Calculated properties

formula	space group	case	functional	remark	result
Si dangling bond (backed by two N and one O) with B in place of the Si near the interface of SiO2 on Si3N4	-	0.7 Å into the a-Si3N4 from interface 2	hybrid DFT (HSE06)	one site in one model; not checked against measurements	passivation reaction energy (negative if exothermic) exchanging atoms with α-rhombohedral B and Si (Fermi level at mid-gap of amorphous Si3N4) -1.87 eV
MgF2 (110)	-	reaction Mg(NH3)* + 2 F* → Mg vacancy + MgF2(NH3)(g) at a top Mg atom (originally bonded to 5 F), 1.58 nm² slab cell	ωB97M-V//r2SCAN+rVV10	not checked against measurements	desorption energy of the volatile etch product 6.10 eV
7.6×10²⁰ cm⁻³ As-doped SiC (polytype 3C, F-43m, Si-site dopant fraction 1.56%)	-	periodic neutral impurities, r2SCAN lattice of the undoped host, spin-orbit coupling neglected	HSE06 on r2SCAN geometries	this method missed its lab check	m*_opt (undoped host, rigid bands, same electron concentration) 0.335 mₑ; unscreened ħω_p (undoped host, rigid bands, same electron concentration) 1.76 eV
a free-standing (111) film of 5 cation layers cut from polar orthorhombic (Pca21) ZrO2	-	polar axis c, with 4 × (O replaced by NH) on each face per 46 Å² cell	r2SCAN+rVV10	not checked against measurements	average M–N_4c bond length on the negative polar face 2.14 Å; mean Bader charge on N atoms coordinated to 4 cations on the negatively poled surface -1.67 e; mean metal–NH2 distance for NH2 bonded to 2 metal atoms at the negative polar face 2.32 Å; avg. Bader partial charge of NH2 (bound to 2 cations, negative polar surface) -0.66 e; average M–O_3c bond length on the negative polar face 2.17 Å; mean Bader charge on O atoms coordinated to 3 cations on the negatively poled surface -1.34 e
(110) RuAl with 6.0 Cl nm⁻² on its terrace	-	etch step *AlCl + *Cl → AlCl2(g) (the Al is an adatom, and takes Cl from the terrace), 1.00 nm² slab cell	rev-vdW-DF2//r2SCAN+rVV10	not checked against measurements; its electronic state is in doubt; r2SCAN+rVV10's magnetism here may be an artefact	energy of reaction to the adsorbed products, desorption energy not included 0.10 eV
bare Cu(111) slab	-	surface Cu atom (bonded to 9 Cu, and to Mg of the adsorbate; level with the adsorbate-free surface's top heavy atom; one of 3 alike) beside reacted MgCp2 (split into C5H5Mg (on Cu) and C5H5 (on Cu)), at a coverage of 1.14/nm²	r2SCAN+rVV10	other products may be lower	shortest Cu-Cu bond distance 2.48 Å; largest bond length d(Cu–Cu) 2.53 Å; bond length between surface Cu and adsorbate Mg 2.65 Å
antipolar orthorhombic (Pbca) Hf0.5Zr0.5O2 with Y on 6.25% of the cation sites, Gd on 6.25% of the cation sites and compensating vacancies on 3.12% of the O sites	-	stress-free, one quasi-random Hf14Zr14Y2Gd2O62 cell	DFT (r2SCAN)	not checked against measurements	energy above the polar orthorhombic phase (Pca2_1) -0.9 meV per formula unit
Th at the Σ5 (001) twist grain boundary in fcc Ir	-	one solute atom per 0.74 nm²	DFT (r2SCAN)	only its sign was checked against measurements	change in Griffith work of interfacial separation per solute atom (Rice-Wang, negative if embrittling), solute at the energetically preferred site on either fracture surface -3.07 eV; solute-induced change in work of separation, with the solute at its most stable site on either fracture surface -0.67 J/m2
InGaZnO4	P2/m	vacancy of O next to a vacancy of Zn, Ga and Zn ordered in rows, charge +1, spin 1/2, on the O site with 2 Ga and 2 Zn at a mean 1.99 Å, about C1 symmetry, nucleus: Ga with 4 O at 1.84 to 1.96 Å, 3.84 Å from the atom with the most spin	r2SCAN on HSE06 geometries	the isotropic part lacks core polarization; in a test radical the isotropic part was over 25% off the all-electron value	A_iso(⁶⁹Ga) -18.9 MHz; Ga-69 dipolar hyperfine constant A_dip (A∥ = A_iso + 2A_dip) 0.15 MHz
amorphous In-Zn oxide (In:Zn = 1:2)	-	In atom (bonded to 5 O at 2.09 to 2.22 Å), defect-free, quenched sample 1	r2SCAN with semicore states	such values missed their lab check, which had only other elements; a learned potential made the glass; the sign means little, as η is near 1	indium-115 quadrupolar coupling C_Q 289 MHz
OH-terminated α-quartz SiO2(0001) (geminal silanols, 9.7 OH/nm²)	-	etch step (*O)2Si(OH)2 + H2O(g) + H2O(g) → (*O)Si(OH)3 + *OH + H2O(g) (H2O breaking the Si-O back bond, with a second H2O as the proton's relay), A_cell = 1.44 nm²	r2SCAN+rVV10	-	HOMO level of the slab before the etch step (E_vac = 0) -8.38 eV; slab conduction band minimum (CBM) including surface states, relative to vacuum, before reaction -1.92 eV; highest occupied eigenvalue of the reacted slab, referenced to the vacuum level, with no gas-phase products present -8.22 eV; vacuum-referenced energy of the slab's lowest unoccupied state after reaction and desorption of any volatile product -1.87 eV
single Hf-for-Si substitution in the terminating Ni/Si plane of NiSi(111)	-	c > a > b cell setting	r2SCAN+rVV10 on rescaled rev-vdW-DF2 geometries	the same calculation in rev-vdW-DF2 missed its lab check on pure metals	E_sub (Hf replacing Si, solid Hf and Si as references) -0.03 eV; impurity segregation energy, E(this site) − E(same site type 4.9 Å deep) -0.56 eV
the bcc Mo(110) / 4 atomic planes of rock-salt HfN(001) / bcc Mo(110) junction	-	listed from the bottom up, matched at 7:5:7 surface cells, strained by up to 1.7%, each crystal's close-packed rows turned from the last one's by 9° then 9°	DFT (r2SCAN)	an idealized interface	Q_Bader/A of the lower Mo -2.0 e/nm²; Bader charge transfer per unit area, HfN (positive when the HfN donates electrons) 4.0 e/nm²; upper molybdenum net Bader charge per unit area -2.0 e/nm²
hydrogen-terminated silicon (111) with one Si-H bond per top-layer atom	-	etch step (*Si)GeHCl2 + HF(g) → *SiH + GeHCl2F(g) (HF breaking the last Ge-Si back bond), A_cell = 1.15 nm²	RPBE//r2SCAN+rVV10	r2SCAN+rVV10 missed its lab check on barriers	Ea (from the adsorbed state) 2.03 eV; energy of the transition state with respect to the infinitely separated reactants 1.95 eV; reverse barrier from the adsorbed products 2.17 eV
the gas-phase reaction SnH3Et → SnH4 + C2H4	-	-	ωB97M-V//PBE0-D3(BJ)	not checked against measurements	one-step enthalpy of the transition state relative to the reactants at 298 K 350.7 kJ/mol; single-step Gibbs free energy barrier at 298 K and 1 bar 352 kJ/mol; single-step Gibbs free energy barrier at 500 K and 1 bar 353 kJ/mol; single-step Gibbs free energy barrier at 700 K and 1 bar 354 kJ/mol
Cu at the Σ19 (116)[1-10] symmetric tilt grain boundary in bcc Mo	-	substituting for Mo, 3.27 solute atoms per nm²	r2SCAN + Landauer transport	this method missed its lab check on pure metals' clean boundaries; may not be converged	excess specific resistance relative to the clean boundary -0.112 fΩ m²; area-specific resistance 0.739 fΩ m²; mean probability of electron backscattering at the interface 47.8 %; Landauer conductance per unit area 0.6462 ×10¹⁵ S/m²
adsorbed Rh(CO)4 on Rh(111) with preadsorbed O at 4.0 atoms/nm²	-	slab cell with a surface area of 1.01 nm²	r2SCAN+rVV10//rev-vdW-DF2	the same calculation in rev-vdW-DF2 missed its lab check on clean surfaces; a ligand is bound by another atom than usual; the layer rearranges into a higher form than its reference, and a lower one may exist; the search may have missed a lower arrangement of the layer; the slab's lower magnetic state isn't used	formation energy referenced to solid Rh and gas-phase CH4, H2O and H2 5.75 eV; coverage-induced change in adsorption energy from the clean surface (positive if weaker) 0.61 eV
CH2CCH2 adsorbed on Ni-terminated δ-Ni2Si(100) (axes b < a < c)	-	-	rev-vdW-DF2	this method missed its lab check	adsorption energy E_ads (negative = bound) -1.75 eV; reaction energy of formation from gaseous CH4 and gaseous H2 2.95 eV
the gas-phase reaction P(OEt)3 + NH3 → P(NH2)(OEt)2 + EtOH	-	-	transition-state theory on ωB97M-V//PBE0-D3(BJ)	not checked against measurements; the barrier from the reactants' complex may be much higher	log10 of the effective first-order rate constant in s⁻¹ for 100 Pa of coreactant at 200 °C -21.2; log10 of the effective first-order rate constant in s⁻¹ for 100 Pa of coreactant at 300 °C -17.2; log10 of the effective first-order rate constant in s⁻¹ for 100 Pa of coreactant at 400 °C -14.3
gas-phase reaction MoCp2H2 + NH3 → MoCpH2(NH2) + CpH	-	-	PBE0-D3(BJ)	not checked against measurements; a ground state's spin is unsure	ΔH_rxn at 298 K 219.8 kJ/mol; ΔS(298 K, 1 bar) for the reaction 63 J/(mol K)
4H-SiC	-	point defect Zn_C, 4H structure, defect on C_h with net charge +1 and 3 unpaired electrons, carrier scattering not included, 1e20 defects per cm³	r2SCAN + T-matrix and Boltzmann transport	this method missed its lab check on dopants that give free carriers; leaves out scattering by the defect's spin or reorientation	average phonon-defect scattering rate at 2 THz due to the mass difference only 0.29 ns⁻¹; average phonon-defect scattering rate at 3 THz due to the mass difference only 1.8 ns⁻¹; average phonon-defect scattering rate at 4 THz due to the mass difference only 7.8 ns⁻¹; average phonon-defect scattering rate at 6 THz due to the mass difference only 120 ns⁻¹; average phonon-defect scattering rate at 8 THz due to the mass difference only 120 ns⁻¹; average phonon-defect scattering rate at 12 THz due to the mass difference only 57 ns⁻¹
amorphous In-Ga-Zn oxide (In:Ga:Zn = 1:3:2)	-	Ga atom (neighbours O at 1.84, 1.86 and 1.91 Å; H at 1.60 Å; nearest metal Ga at 2.84 Å; 1.6 Å from the defect) at an O vacancy holding one H (charge +1; as H on metal; the missing O was bonded to 1 In and 3 Ga; nearest metals Ga at 1.6 Å, Ga at 2.3 Å, In at 2.4 Å, Ga at 2.5 Å and Ga at 3.1 Å)	HSE06 ΔSCF on r2SCAN geometries	not checked against measurements; a learned potential made the glass; without the cell's charged background, about 0.2 eV higher per unit of positive charge	Ga 2p core-level binding energy shift relative to the Ga average in the defect-free film 0.13 eV
Al_Hf–V_O complex at the 180° (100) domain wall in orthorhombic Pca2_1 Hf0.5Zr0.5O2	-	tetragonal pattern flipped across the wall, polar layers lined up, alternating cation planes stacked along c, complex in the +1 charge state occupying (0, 0, 0) and (-0.25, -0.25, 0.25) of the nonpolar parent structure, 3-coordinated oxygen site, one complex every 51 Å² of wall	LDA on r2SCAN+rVV10 geometries	not checked against measurements; the wall slides freely from some places; uncorrected for its images' field, which can attract the wall	defect–domain-wall binding energy (positive = attractive) 0.739 eV
NiSi2	Fm-3m	free-standing 0.61 nm diameter [100] nanowire, 12 atoms per repeat, as Ni4Si8, 300 K, current along the wire	RPBE on rescaled r2SCAN geometries	not checked against measurements; partly reconstructed from the ideal cut; run without spin, though it may be magnetic	G_ball 2.55 G₀; ballistic Landauer conductance per cross-sectional area G/A 0.659 ×10¹⁵ S/m²; Sharvin conductance per unit area relative to the bulk value 1.16; CRTA conductivity divided by the bulk value at identical τ 0.469